Compound & Space group & System & Functional & Remark & Result \\
\hline
ScAl & Pm-3m & Cu on Sc's site, rich limits set by the pure elements or spontaneous vacancies, ignoring other compounds & r2SCAN & not checked against measurements; may not be converged with the cell's size & solution energy (Sc-rich, Cu from bulk Cu) 0.86 eV; solution energy (Al-rich, Cu from bulk Cu) -0.12 eV \\
ZrC & Fm-3m, cubic & titanium at an interstitial site & r2SCAN & not checked against measurements & solution energy (against bulk Ti) 5.89 eV \\
Pd2Si & P-62m, hexagonal & ruthenium on the silicon site, lowest-energy inequivalent site & RPBE on r²SCAN geometries & not checked against measurements & solution energy (against bulk Ru and bulk Si) 3.26 eV \\
a-InGaZnO4 & - & one Ar atom, most favorable site in one cell, center to nearest glass atom 2.29 Å before insertion, shortest contact after insertion 2.83 Å for Ar–Zn & r²SCAN on r²SCAN+rVV10 geometries & not checked against measurements; a learned potential made the glass; bonds of the glass change & solution energy (from the free gas, negative if bound) 0.83 eV \\
Mo2C & Pbcn, orthorhombic & platinum on the carbon site, chemical potentials bounded by the elemental phases or spontaneous vacancy formation, competing compounds not considered & optB86b-vdW on r²SCAN geometries & not checked against measurements & solution energy (Mo-rich, Pt from bulk Pt) 4.62 eV; solution energy (C-rich, Pt from bulk Pt) 5.18 eV \\
Ta4N5 & I4/m, tetragonal & bound O–vacancy pair, with the vacancy on the Ta site,, O at Ta vacancy, 3 Ta and 1 N neighbours, host N displaced off lattice sites, vacancy formation included, O from H2O releasing H2, elemental Ta reference & r2SCAN & not checked against measurements & solution energy (without zero-point energy) 4.33 eV; solution energy (with zero-point energy) 4.11 eV \\
interstitial Ta solute atom in hydrogenated amorphous silicon carbonitride SiCN:H (39% H) & - & +1 charge state, Fermi level at the middle of the gap, averaged over supercells using the most stable site in each & DD-PBE0 on r²SCAN geometries & not checked against measurements; the glass is a bond-switching model & solution energy (against a free Ta atom) -5.38 eV \\
HfN & Fm-3m, cubic & iodine at an interstitial site, lowest-energy site, I kicks out N and occupies its site, I coordinated by 6 Hf and 12 N, host N displaced off-lattice, I referenced to HI with H2 as by-product & r²SCAN+rVV10 on rescaled r²SCAN geometries & not checked against measurements; the lowest interstitial has a host atom off its site, which may take a high barrier to reach; the small cell strains the interstitial, raising its energy & solution energy (without zero-point energy) 14.20 eV; solution energy (with zero-point energy from r2SCAN) 14.23 eV \\
NbSi2 & P6222 & interstitial Cd & optB86b-vdW on r²SCAN geometries & not checked against measurements; it pushes an atom of Si off its site & solution energy (against bulk Cd) 5.15 eV \\
TaN & P-62m, hexagonal & copper at an interstitial site & optB86b-vdW on r²SCAN geometries & not checked against measurements; may not be converged with the cell's size; it pushes an atom of N off its site & solution energy (against bulk Cu) 6.78 eV \\
CoSi2 & Fm-3m, cubic & vanadium at an interstitial site & PBEsol on r²SCAN geometries & not checked against measurements & solution energy (against bulk V) -0.96 eV \\
La interstitial in a-La2Si2O7 & - & +3 charge state, Fermi level at the middle of the gap, averaged over supercells using the most stable site in each & HSE06 on r²SCAN geometries & not checked against measurements; a learned potential made the glass & solution energy (against a free La atom) -8.78 eV \\
IrO2 & P4_2/mnm, tetragonal & chlorine at an interstitial site, energetically most favorable site, gaseous Cl2 as the Cl reservoir & r²SCAN+rVV10 on rescaled r²SCAN geometries & not checked against measurements & solution energy (without zero-point energy) 5.99 eV; solution energy (with zero-point energy from r2SCAN) 6.04 eV \\
an extra Fe atom in organosilicate glass (SiCOH) with one methyl group to each Si & - & charge -1, Fermi level at mid-gap, mean over cells' lowest sites & DD-PBE0 on r²SCAN geometries & not checked against measurements; the glass is a bond-switching model & solution energy (against a free Fe atom) 2.46 eV \\
W2C & P-31m, trigonal & zinc at an interstitial site & RPBE on r²SCAN geometries & not checked against measurements & solution energy (against bulk Zn) 4.36 eV \\
hydrogenated a-Si containing 10 atomic percent hydrogen (represented by H12Si108) & - & one Xe atom, most favorable site in one cell, center to nearest glass atom 2.47 Å before insertion, shortest contact after insertion 2.77 Å for Xe–H & PBE0-D3(BJ) on r²SCAN+rVV10 geometries & not checked against measurements; a learned potential made the glass & solution energy (from the free gas, negative if bound) -0.23 eV \\
TaSi2 & P6222 & S trapped at a vacancy of Si, S next to 5 Ta and 7 Si, including the vacancy's formation, S taken from S2 gas, removed Si referred to the pure element & r²SCAN+rVV10 on rescaled r²SCAN geometries & not checked against measurements & solution energy (without zero-point energy) 0.21 eV; solution energy (with zero-point energy from r2SCAN) 0.24 eV \\
RhSi & Pnma, orthorhombic & antimony on the silicon site, chemical potentials bounded by the elemental phases or spontaneous vacancy formation, competing compounds not considered & optB86b-vdW on r²SCAN geometries & not checked against measurements & solution energy (Rh-rich, Sb from bulk Sb) -0.20 eV; solution energy (Si-rich, Sb from bulk Sb) 1.37 eV \\
TiSi & Pnma, orthorhombic & palladium on the titanium site & RPBE on r²SCAN geometries & not checked against measurements & solution energy (against bulk Pd and bulk Ti) 1.73 eV \\
Ta2AlC & P6_3/mmc, hexagonal & vanadium at an interstitial site & r2SCAN & not checked against measurements & solution energy (against bulk V) 2.42 eV \\
HfC & Fm-3m & Na on Hf's site & optB86b-vdW on r²SCAN geometries & not checked against measurements & solution energy (against bulk Na and bulk Hf) 7.21 eV \\
interstitial Ni in p-OSG (SiCOH), CH3/Si = 2/3 & - & +2 charge state, Fermi level at the middle of the gap, averaged over supercells using the most stable site in each & HSE06 on r²SCAN geometries & not checked against measurements; the glass is a bond-switching model & solution energy (against a free Ni atom) -0.02 eV \\
Mo3Si & Pm-3n & Ge on Si's site & PBEsol on r²SCAN geometries & not checked against measurements & solution energy (against bulk Ge and bulk Si) 0.68 eV \\
an extra Rh atom in amorphous La2O3 & - & charge -1, Fermi level at mid-gap, mean over cells' lowest sites & r2SCAN & not checked against measurements; a learned potential made the glass; the glass settled further in some cells & solution energy (against bulk Rh) 1.95 eV; solution energy (against a free Rh atom) -3.46 eV \\